At the LDA level, a 2D form of Re2SSeTe2 [P-1, #2] (1 monolayer) shows an ionization potential (IP) of 5.18 eV.

According to r2SCAN+D3(BJ), a sheet of BiBr3 [P21/c] (2 layers) has an ionization potential (IP) of 7.38 eV.

According to MS-PBEl, a sheet of W2SnS5Te [Cm] (1 layer) (remark: doubtful) has an ionization potential (IP) of 5.80 eV.

At the PBEsol level, the (001) scheelite-type CaMoO4 surface (slab thickness = 11.3 Å) shows an ionization potential (IP) of 7.40 eV.

At the PBEsol level, the (11-20) K4MgCdSn2 surface [P-6m2, #187] (slab thickness = 5.2 Å) shows an ionization potential (IP) of 2.51 eV.

According to vdW-DF3-opt1, the (001) CsTlF2 surface [C2/m, #12] (slab thickness = 16.2 Å) has an ionization potential (IP) of 5.74 eV.

At the HLE17 level, a 2D form of PtSe2Br2 [C2/m, #12] (layer count 3) shows an ionization potential (IP) of 7.64 eV.

According to HSE06, the (001) CaMgGe surface [Pnma, #62] (slab thickness = 16.6 Å) has an ionization potential (IP) of 2.67 eV.

At the HSE06+D3 level, a 2D form of Ga2Te5 [Cmc2_1, #36] (layer count 2) (remark: doubtful) shows an ionization potential (IP) of 5.15 eV.

According to HSE06, the (11-20) surface of InGa3AsSb3 [R3m] (10.8 Å film) has an ionization potential (IP) of 4.96 eV.

According to HSE06, the (001) K2Ag2GeS4 surface [Fddd, #70] (slab thickness = 20.7 Å) has an ionization potential (IP) of 5.52 eV.

According to HISS, the (001) Sr2CuP2O8 surface [C2/m, #12] (slab thickness = 6.3 Å) (remark: not the ground state) has an ionization potential (IP) of 7.86 eV.

At the r2SCAN+D4 level, the (100) BaAl2S4 surface [I422, #97] (slab thickness = 11.5 Å) shows an ionization potential (IP) of 6.38 eV.

According to vdW-DF3-opt1, the (100) surface of SiSn [C2] (13.2 Å film, hydrogen-capped) has an ionization potential (IP) of 4.80 eV.

According to rVV10, a 2D form of Sn2SSe3 [Cm, #8] (1 monolayer) (remark: doubtful) has an ionization potential (IP) of 6.14 eV.

According to rVV10, a 2D form of Sn2TeS6 [P-31m, #162] (1 monolayer) has an ionization potential (IP) of 6.42 eV.

According to r2SCAN+SOC, the (010) CdSiN2 surface [Pna2_1, #33] (slab thickness = 13.3 Å) has an ionization potential (IP) of 5.70 eV.

At the r2SCAN level, the (100) surface of ThCuPO [P4/nmm] (7.7 Å film) shows an ionization potential (IP) of 3.23 eV.

According to HSE06+D3(BJ), a 2D form of HfTiPt2Se8 [C2, #5] (1 monolayer) (remark: doubtful: the result may have an error that comes from the set-up or the analysis) has an ionization potential (IP) of 5.89 eV.

According to HSE06, the (100) surface of SrTeF6 [C2/m] (8.9 Å film) has an ionization potential (IP) of 8.35 eV.

At the r2SCAN level, the (010) R-Nb2O5 surface [C2/m, #12] (slab thickness = 5.7 Å) shows an ionization potential (IP) of 6.62 eV. Experimentally, Nb2O5 (phase not stated) has an ionisation energy of 7.79 eV.

According to HSE06, the (100) Ga2AlN2P surface [Imm2, #44] (slab thickness = 8.5 Å) has an ionization potential (IP) of 6.04 eV.

According to HSE06, the (100) AgZnVO4 surface [I-4, #82] (slab thickness = 5.1 Å) has an ionization potential (IP) of 7.85 eV.

At the PBEsol level, the (001) MgSi2O5 surface [Cmcm, #63] (slab thickness = 9.6 Å) shows an ionization potential (IP) of 7.38 eV.